First-principles data

Compound, Space group, Case, Method, Remark, Result, lab value
C6H9N3S2, P21, "+2.4% biaxial strain in the (001) plane, other dimensions held", HSE12, -, calculated smallest direct gap 3.303 eV; hole mass (harmonic mean over directions) 3.164 m_e, -
tetragonal AlLaSrO4, I4mm, -, RPA@r2SCAN, -, formation energy -3.48 eV per atom, -
tetragonal UNCl, P4/nmm, "+3% uniaxial strain along [001], other dimensions held", optB86b-vdW+U+SOC, -, "largest spin moment on one atom 1.487 μB; largest orbital moment on one atom, in size 1.617 μB", -
monoclinic Nb2Br7Cl, Cm, -, rVV10, without LO-TO splitting, highest zone-center phonon frequency 327 cm⁻¹, -
tetragonal InNi2Co, P4/mmm, -, MS-B86bl, -, net magnetic moment 0.62 μB per atom, -
tetragonal NiCo2W, P4/mmm, -, GGA-PBEsol, "doubtful: the average over energy may be far from the value at the Fermi level itself, and can even change the other way", density of states within about 0.2 eV of the Fermi level 0.517 states/eV per atom, -
orthorhombic AlSn5Co6, Cmmm, -, r²SCAN, -, calculated band gap 0.00 eV, -
triclinic Ga3BPAs2Sb, P1, -, r²SCAN, -, volume 20.8 Å³ per atom, -
tetragonal MoWNb2, P4/mmm, -, TASK, -, density of states within about 0.2 eV of the Fermi level 0.556 states/eV per atom; mean Fermi velocity 7.921 10⁵ m/s, -
AgPtCuAl5, P4mm, -0.75% uniaxial strain along [001], GGA-PBEsol, -, "density of states within about 0.2 eV of the Fermi level 0.297 states/eV per atom; energy relative to the unstrained cell 0.345 meV/atom; uniaxial stress, positive in tension -0.885 GPa", -
rhombohedral Sn2SrSb2, R-3m, -, MACE-MPA-0 (machine-learned potential), -, elastic constant C44 24.66 GPa; Poisson's ratio (Hill average) 0.296; longitudinal speed of sound in a polycrystal 3.251 km/s; transverse speed of sound in a polycrystal 1.751 km/s; elastic Debye temperature 181.3 K, -
cubic CoMn, Pm-3m, -, r²SCAN, -, net magnetic moment 2.02 μB per atom, -
wurtzite-derived ZnSiN2, -, +4.5% shear strain between [001] and [100], mBJ, -, hole mass (harmonic mean over directions) 1.380 m_e, -
monoclinic Al2Ru2Ce2C, C2/m, -1.5% uniaxial strain along [100], GGA-PBEsol, -, longest distance from Al to its first shell of neighbours 2.722 Å; mean transverse strain 0.458 %, -
rhombohedral ZnPd3Mg4, R-3m, -, HSE, -, bulk modulus 84 GPa, -
monoclinic Pt3NiSrS5O3, Cm, -, GGA-PBEsol, -, volume 19.5 Å³ per atom, -
Y2Pd2In, P4/mbm, -, r²SCAN, -, bulk modulus 92 GPa, -
Ba3SrTaNbO9, P3m1, -, G0W0+BSE, -, binding energy of the lowest direct exciton 0.785 eV; energy of the lowest bright exciton 4.851 eV; refractive index at 589 nm with excitons 2.096, -
cubic AlCuPtRu, F-43m, -, HSE, doubtful, volume 14.1 Å³ per atom, -
monoclinic C7H11NO4, P21, at 1 GPa, r2SCAN+D3(BJ), -, lowest optical phonon at the zone centre (negative if imaginary) 42.66 cm⁻¹, -
tetragonal Lu2NBi, P4/nmm, at 8 GPa, r2SCAN+SOC, -, calculated band gap 0.00 eV, -
Fe2Co3PdNi2, Cmmm, -, GGA-PBEsol, -, shear modulus (Hill average) 102.8 GPa; Young's modulus (Hill average) 267.4 GPa; Poisson's ratio (Hill average) 0.300; longitudinal speed of sound in a polycrystal 6.156 km/s; transverse speed of sound in a polycrystal 3.291 km/s; elastic Debye temperature 489.2 K, -
tetragonal Sr3Si2O7, I4/mmm, -, GGA-PBEsol, -, calculated band gap 3.91 eV, -
trigonal CuMnLi14O9, P3, "+3% biaxial strain in the (0001) plane, other dimensions held", GGA-PBEsol, -, calculated band gap 0.00 eV, -
monoclinic C13H11Br2N2Sb, Cm, +1% biaxial strain in the (001) plane, r²SCAN, -, longest distance from N to its first shell of neighbours 1.354 Å, -
p-chloranil (C6Cl4O2), -, +0.75% biaxial strain in the (001) plane, r2SCAN+rVV10, doubtful, mean electron effective mass 3.68 electron masses, -
GeS2, Ibam, -, r²SCAN, -, calculated band gap 2.14 eV, GeS2 (amorphous): optical gap 3.15 eV
RuPdP, F-43m, -, r²SCAN, -, lattice constant a 5.558 Å; density 9.226 g/cm³; mean distance to the nearest neighbour 2.407 Å, -
cubic AlFeMnV, F-43m, -, GGA-PBEsol, -, elastic Debye temperature 633.0 K, -
monoclinic Ti2In2O7, C2/m, -, vdW-DF, -, bulk modulus 117 GPa, -
L10 NiFe, -, -, r²SCAN, -, lowest optical phonon at the zone centre (negative if imaginary) 210.2 cm⁻¹, -
orthorhombic Pb4Mn, Fmmm, +1% biaxial strain in the (001) plane, CHGNet 0.3.0 (machine-learned potential), not the ground state, volume 31.3 Å³ per atom, -